First-principles data

Calculations on OsAl$_2$B$_2$ (P4/mbm) with SevenNet-0 (machine-learned potential) yield an average volume per atom of 10 Å³/atom.